Calculated properties

compound  space group  case  method  remark  result
SiC  F-43m  Mg on Si's site at the Si core of the 90° Shockley partial, Burgers vector 1/6⟨112⟩, line along ⟨110⟩, glide plane (111), core structure: glide set, with the double-period reconstruction, one defect per 12.3 Å of line  dielectric-dependent r2SCAN hybrid on r2SCAN geometries  the same calculation in r2SCAN missed its lab check in Si  defect–dislocation interaction energy at EF = Eg/2 above the VBM, attraction counted as positive, charge 0 at the core and -1 in bulk 2.69 eV
first intermediate in H3PO4-induced Zr–O bond rupture in water for a Zr(OH)3–OZr(OH)3 cluster representing ZrO2  -  1 further explicit water, etchant at 1 mol/L, a path on which the metal first binds the new group; at this point: with the bond whole and a new group other than water on the metal  ωB97M-V/SMD//B3LYP-D4  -  Zr-O Wiberg bond order (bond to the leaving group) 0.81; IAO charge on the central Zr atom 1.71 e; IAO partial charge of the leaving oxygen atom -0.82 e
amorphous Ga-Zn oxide (Ga:Zn = 1:2)  -  O atom (bonded to 1 Ga and 2 Zn; 3.03 Å from the defect) at an O vacancy holding two H (charge 0; as two H on metals; the missing O was bonded to 1 Ga and 3 Zn; nearest metals Zn at 2.0 Å, Ga at 2.2 Å, Zn at 2.3 Å, Zn at 2.3 Å and Ga at 3.3 Å)  HSE06 on r2SCAN geometries  such values missed their lab check; a learned potential made the glass  oxygen-17 quadrupolar coupling C_Q 5.78 MHz
alpha-cristobalite SiO2 (101) surface carrying 4.9 × 10¹⁴ single silanols/cm²  -  band of the skeletal bend at CH bonded to two C and Hf (mixed with the bend of CH bonded to two C and Hf; skeletal bend at Hf bonded to 11 C and O; the higher in wavenumber of 2 such; 4 modes per cell) at the reacting site after the step O-H* + HfCp2Me2 → O-Hf(C5H5)2Me* + CH4, supercell cross-section 1.6 nm²  rev-vdW-DF2  such values missed their lab check in r2SCAN+rVV10; the product may have lower forms  intensity-weighted ⟨ν̃_harm⟩ 833 cm^-1
α-Al2O3  -  nitrogen atom occupying an oxygen lattice site complexed with a chlorine atom occupying an oxygen lattice site (N_O–Cl_O), charge +1, spin 1/2, about C1 symmetry, nucleus: Cl with 4 Al at 2.15 to 2.32 Å, part of the defect, 2.61 Å from the atom with the most spin  HSE  the isotropic part lacks core polarization; in a test radical the isotropic part was over 25% off the all-electron value  ³⁵Cl A-tensor eigenvalue with the smallest absolute value 24.7 MHz; intermediate-magnitude principal value of the ³⁵Cl hyperfine tensor 24.9 MHz; largest-magnitude principal value of the ³⁵Cl hyperfine tensor 56.0 MHz
calcium- and silicon-codoped wurtzite GaN, with 8.33% and 8.33% of cation sites occupied, respectively  -  (0001) epitaxial film, 0% biaxial strain, alloy modeled by one Ga40Ca4Si4N48 SQS  GGA-PBEsol  not checked against measurements  lattice constant a 3.206 Å; cell length c 5.219 Å
one N atom on free-standing monolayer 1H-MoS2 with two S vacancies, one in each face and as close as they can be  -  where it lands  r2SCAN+rVV10  -  highest harmonic vibrational frequency of the guest (sheet fixed) 681 cm^-1; 2nd highest harmonic wavenumber of the guest with the sheet frozen 676 cm^-1; 3rd highest harmonic normal-mode frequency of the guest with all host atoms frozen 437 cm^-1
amorphous Ga-Zn-O with Ga:Zn = 2:1  -  Ga atom (bonded to 4 O; 3.65 Å from the defect) at interstitial H (charge -1; as H on metal; nearest metals Ga at 1.5 Å, Zn at 2.4 Å, Ga at 2.5 Å, Ga at 2.9 Å and Ga at 3.3 Å)  r²SCAN  such values missed their lab check; a learned potential made the glass; usually not the lowest form at this charge  ⁷¹Ga quadrupolar coupling constant C_Q 13.9 MHz; EFG asymmetry parameter η 0.72
isolated slab of 10 cation layers cleaved from bulk rutile TiO2 (P42/mnm) along the (001) plane  -  2×2 surface unit cell, area 84 Å², HF adsorbed on both sides, 8 on each  r2SCAN+rVV10  not checked against measurements; sensitive to the arrangement of H  distance between cation planes 1 and 2, counting from the side with the higher vacuum potential 1.499 Å; distance between cation planes 2 and 3, counting from the side with the higher vacuum potential 1.451 Å; distance between cation planes 3 and 4, counting from the side with the higher vacuum potential 1.506 Å; distance between cation planes 4 and 5, counting from the side with the higher vacuum potential 1.449 Å; distance between cation planes 5 and 6, counting from the side with the higher vacuum potential 1.502 Å; distance between cation planes 6 and 7, counting from the side with the higher vacuum potential 1.448 Å
aqueous-phase scission of the titanium–oxygen bond in Ti(OH)3-OTi(OH)3 (a molecular model for TiO2) by HF  -  1 M etchant, 4 more waters treated explicitly, bond from the metal to the incoming group forms first  LC-ωPBE-D3(BJ)/SMD//B3LYP-D4  this method missed its lab check; includes the metal's uptake of water; the metal may hold too few waters; forms with a further bridge, which can be much lower, were left out  Gibbs free energy of the reactant complex relative to the separated reactants at 25 °C 2.7 kJ mol⁻¹; first transition-state free energy referenced to the reactants at infinite separation (titanium–fluorine bond formation, 25 °C) 15.8 kJ mol⁻¹; intermediate free energy referenced to the free reactants (bond not yet broken, entering group other than water bonded to the metal, 25 °C) -35.4 kJ mol⁻¹; Gibbs free energy of TS2 (Ti–O bond cleavage) relative to the separated reactants at 25 °C -2.8 kJ mol⁻¹; Gibbs energy ΔG of the post-reactive complex relative to the reactants at infinite separation (25 °C) -3.2 kJ mol⁻¹
V at the Σ5 (210)[001] symmetric tilt grain boundary in fcc Cu  -  substituting on the most open Cu site, one solute atom per 0.86 nm²  r²SCAN  this method missed its lab check  energy change on moving the solute from a substitutional site in bulk Cu to the segregation site -0.29 eV
amorphous In-Ga-Zn oxide (In:Ga:Zn = 3:1:2)  -  In atom (bonded to 5 O; to 6 O without the defect; 2.26 Å from the defect) at an O vacancy (charge 0; the missing O was bonded to 3 In and 1 Ga; nearest metals In at 1.9 Å, In at 2.1 Å, In at 2.3 Å, Ga at 2.9 Å and Zn at 3.3 Å)  LAK on r2SCAN geometries  such values missed their lab check, which had only other elements; a learned potential made the glass  ¹¹⁵In NQCC (C_Q) -168 MHz
amorphous In-Ga-O with In:Ga = 1:1  -  Ga atom (bonded to 4 O; 3.49 Å from the defect) at an O vacancy (charge +2; the missing O was bonded to 3 In and 1 Ga; nearest metals In at 2.0 Å, In at 2.1 Å, Ga at 2.3 Å, In at 2.5 Å and Ga at 3.3 Å)  r²SCAN  such values missed their lab check; a learned potential made the glass  ⁷¹Ga quadrupolar coupling constant C_Q -17.6 MHz; EFG asymmetry parameter η 0.11
Mg1 O1  -  fluorine atom occupying an oxygen lattice site complexed with a boron atom occupying a magnesium lattice site (F_O–B_Mg), charge -1, spin 1/2, about Cs symmetry, nucleus: Mg with 5 O at 2.02 to 2.42 Å and 1 B at 2.25 Å, 2.25 Å from the atom with the most spin  HSE  -  e²qQ/h for ²⁵Mg -11.4 MHz; EFG asymmetry parameter η 0.44; net unpaired spin inside the atomic Voronoi polyhedron 0.083 electrons; l = 0 projected spin population in the atom's PAW sphere 0.021 electrons; site-projected net spin of p character (PAW sphere) 0.014 electrons; d-projected spin magnetization within the atom's PAW sphere 0.005 electrons
boron interstitial in amorphous Ni50Ta50  -  seeded in the largest open-volume sites and relaxed, site-averaged  PBEsol on r2SCAN geometries  not checked against measurements; a learned potential made the glass  E_sol (ref. bulk B) -0.98 eV; saddle-point energy of the lowest-barrier hop relative to bulk B 0.12 eV
cubic Y2O3  Ia-3  Mn on Y's site, charge +1, spin 3/2, on the Y site with 6 O at a mean 2.28 Å, about S6 symmetry, nucleus: Mn with 6 O at 1.99 to 2.00 Å, part of the defect and with the most spin  PBEsol on HSE06 geometries  transition-metal guests' couplings missed their lab check; the orbital term is left out, and may be large  A_iso(⁵⁵Mn) -119 MHz; ⁵⁵Mn dipolar HFC constant (A∥ − A_iso)/2 7.07 MHz
wet-etch step in which aqueous HF2⁻ breaks the Si-H bond of the silicon model cluster SiH(SiH3)(OH)-H  -  1 M etchant, 3 more waters treated explicitly, associative channel  DLPNO-CCSD(T)/CBS//B3LYP-D4 plus ωB97M-V/SMD solvation  this method missed its lab check; the change with temperature is unreliable  log10(k_Eyring/s⁻¹) per bond at 80 °C with 1 mol/L etchant 2.3
amorphous In-Ga-Zn oxide (In:Ga:Zn = 1:2:1)  -  O atom (bonded to 1 In, 1 Ga and 2 Zn; 3.84 Å from the defect) at interstitial H (charge +1; as a hydroxyl; nearest metals Ga at 2.5 Å, Ga at 2.5 Å, Zn at 2.9 Å, In at 3.0 Å and In at 3.9 Å)  r²SCAN  not checked against measurements; a learned potential made the glass; without the cell's charged background, about 0.2 eV higher per unit of positive charge; with the core hole its sign may differ  initial-state ΔBE(O 1s) vs. the O mean in the defect-free film 0.09 eV; defect-induced initial-state shift in the O 1s binding energy of the same atom 0.10 eV
tetragonal SrTiO3  -  mercury atom occupying a titanium lattice site (Hg_Ti), net spin moment: 1 μB for charge +1, 0 μB for charge 0, metastable defect configuration for charge +1  HISS  one charge is never the lowest (negative U); depends on the cell's size; may include a distortion of the host itself; such values missed their lab check  full width at half maximum of the emission band at 0 K for electron capture at charge +1 0.59 eV
a free-standing (0001) film of 6 cation layers cut from wurtzite (P63mc) GaN  -  2×2 cell, with 1 × (NH2⁻ added on the positive face and H⁺ added on the negative face) per 35 Å² cell  PBEsol on r2SCAN+rVV10 geometries  not checked against measurements; unsure, as the film's gap is nearly or fully closed in r2SCAN+rVV10; without spin, though a triplet is lower in r2SCAN+rVV10; it may have no barrier to the lower form; sensitive to the arrangement of H; only metastable  vacuum level difference between the polar faces (positive minus negative) -2.43 eV
tetragonal ordered In0.5Al0.5P  P-4m2, #115  interstitial titanium (Ti_i)  r²SCAN  this charge state isn't settled  Q_Bader(Ti), q = -1 0.90 e
bixbyite Sc2O3  -  iridium atom occupying a scandium lattice site (Ir_Sc), Wyckoff 8a site, 6-fold coordinated by O, mean neighbour distance 2.12 Å  DD-RSH-CAM  -  minimum Ir–O interatomic distance in charge state -4 2.03 Å; displacement of Ir from the lattice site in charge state -4 1.27 Å
elementary step HCOOH* → HCO* + OH* over Mo(321) in the presence of 3.6 preadsorbed N(CH3)2 species per nm²  -  cell cross-section 1.11 nm^2  optB88-vdW//rev-vdW-DF2  the same calculation in rev-vdW-DF2 missed its lab check on clean surfaces' barriers; any barrier to entering the layer is left out; only an estimate, as no saddle converged  apparent activation barrier, referenced to the gas-phase reactant -1.41 eV
addition channel of the gas-phase WOF4 + H2S reaction leading to W(OH)(SH)F4  -  -  transition-state theory with Eckart tunneling on PW6B95-D3(BJ)//ωB97X-D3(BJ)  not checked against measurements; may be far slower at low pressure  log10 of the bimolecular rate constant in cm³/(molecule·s) at 100 °C (high-pressure limit) -27.8; log10 of the bimolecular rate constant in cm³/(molecule·s) at 200 °C (high-pressure limit) -24.8; log10 of the bimolecular rate constant in cm³/(molecule·s) at 300 °C (high-pressure limit) -22.7; log10 of the bimolecular rate constant in cm³/(molecule·s) at 400 °C (high-pressure limit) -21.3
TaN  P-6m2  Os on Ta's site  r²SCAN  -  Bader charge on Os 0.35 e; local magnetic moment on Os 0 μ_B; V_rel -0.1 Å³; shortest osmium-nitrogen distance 2.16 Å; shortest osmium-tantalum distance 2.69 Å
•N≡Ga3 dangling bond with an added H, near the interface of HfO2 on GaN(0001)  -  1.3 Å from the HfO2/N-face GaN(000-1) interface (interface 2), on the GaN side  HSE  one site in one model; a lower structure may be missing; not checked against measurements  binding energy (bound if positive) versus interstitial H at a depth of 5.1 Å in GaN, Fermi energy at mid-gap of GaN 2.60 eV; Eb (positive = bound) vs. H_i at 5.1 Å depth in GaN, EF = E_CBM of GaN 2.26 eV
AlAs  F-43m  Be on Al's site at the As core of the perfect 60° dislocation, Burgers vector 1/2⟨110⟩, line along ⟨110⟩, glide plane (111), core structure: glide set, with a 5/7 ring and a single period, one defect per 16.1 Å of line  r²SCAN  this method missed its lab check in Si; includes the potential of a charged line, which depends on the cell  Eb to the dislocation (Eb > 0 attractive), EF − E_VBM = 0.41 eV 1.06 eV; Eb to the dislocation (Eb > 0 attractive), EF − E_VBM = 1.35 eV 0.04 eV
gaseous BF(OH)  -  name: fluoro(hydroxo)boron  binary-encounter-Bethe (BEB) theory on G0W0 levels//ωB97X-D3(BJ)  this method missed its lab check  maximum total ionisation cross section by electron impact 4.74 Å²
monoclinic HfO2  P21/c, #14  tungsten atom occupying a hafnium lattice site complexed with a strontium atom occupying a hafnium lattice site (W_Hf–Sr_Hf), charge -2, spin 1, about C1 symmetry, nucleus: W with 7 O at 1.95 to 2.24 Å, part of the defect and with the most spin  HSE  -  net unpaired spin inside the atomic Voronoi polyhedron 1.486 electrons; l = 0 projected spin population in the atom's PAW sphere 0.070 electrons; site-projected net spin of p character (PAW sphere) 0.005 electrons; d-projected spin magnetization within the atom's PAW sphere 1.411 electrons; f-projected spin magnetization within the atom's PAW sphere 0.001 electrons
reaction Zr(N(CH3)2)* + H* → Zr* + HN(CH3)2* on Al-terminated D023-ZrAl3(110)  -  -  rev-vdW-DF2  this method puts whole depositions too far uphill  ΔEr (each adsorbed species calculated separately) 0.62 eV
ordered Hf0.5Zr0.5O2  Pc, #7  nitrogen atom occupying an oxygen lattice site (N_O), O site, 2 Hf + 2 Zr neighbours at a mean 2.19 Å, net moment 1 μB at charge 0 and 0 μB at charge -1, metastable form at charge 0  r2SCAN + one-dimensional multiphonon theory with HSE06 coupling  one charge is never the lowest (negative U); the host also self-traps holes; near or past the s-wave limit, so it only shows fast capture; depends on where the coupling is taken; such values missed their lab check badly, and real capture can be far faster  hole-capture cross section of the -1 charge state at 300 K, direct multiphonon process 6.3e-14 cm²
pristine cobalt (0001) substrate  -  F atom (in F2S; bonded to S; one of 2 alike) of reacted SF4 (split into F2S (on Co) and 2 × F (on Co)), at a coverage of 1.19/nm²  r2SCAN+rVV10  other products may be lower  internuclear distance of the fluorine-sulfur bond 1.65 Å; vertical offset Δz from the highest non-H atom of the pre-adsorption surface 2.9 Å